Calculated properties

HSE06 gives an Al–Al defect pair (AlHf–AlHf) in HfZrO$_{4}$ [Pc, #7] (polar orthorhombic phase, Hf and Zr in alternate (001) planes, charge -1, spin 1/2, about C1 symmetry, nucleus: O with 1 Al at 1.86 Å, 1 Zr at 2.17 Å and 1 Hf at 2.26 Å, 2.86 Å from the atom with the most spin) (remark: this charge is never the stable one) a PAW-sphere p spin population of the atom of 0.027 electrons.
HSE06 gives C on O's site next to Sn on Hf's site in monoclinic HfO2 [P21/c] (charge -1, spin 1/2, on the O site with 4 Hf at a mean 2.20 Å, about C1 symmetry, nucleus: O with 3 Hf at 2.08 to 2.14 Å, 2.68 Å from the atom with the most spin) (remark: this charge is never the stable one) a PAW-sphere p spin population of the atom of 0.034 electrons.
HSE06 predicts that a Ga–Mg defect pair (GaAl–MgAl) in corundum (Al$_{2}$O$_{3}$) (charge +2, spin 3/2, about C1 symmetry, nucleus: O with 4 Al at 1.87 to 2.02 Å, 4.59 Å from the atom with the most spin) has a PAW-sphere p spin population of the atom of 0.114 electrons.
HSE06 gives a Fe–Sn defect pair (FeGa–SnGa) in monoclinic Ga$_{2}$O$_{3}$ (charge +1, spin 5/2, on the Ga site with 6 O at a mean 2.00 Å and the Ga site with 6 O at a mean 2.00 Å, about C1 symmetry, nucleus: O with 2 Ga at 1.84 to 1.95 Å and 1 Fe at 1.93 Å, 1.93 Å from the atom with the most spin) a PAW-sphere p spin population of the atom of 0.122 electrons.